Calculations on silicon dangling bond with two Si neighbors and one O neighbor, near the interface of a HfO2/SiO2 bilayer on Si(001) (0.5 Å into the Si from interface 4, the lower (001) face of Si against SiO2, total charge 0, reaction: Si-H + H2S → Si-SH + H2) with RPBE (remark: one path at one site in one model; not checked against measurements) yield an E_rel of the initial state (ref. charge-neutral passivated site alone and free H2S) of 0.37 eV and an E(TS) w.r.t. isolated passivated site (q = 0) + gas-phase H2S of 1.86 eV.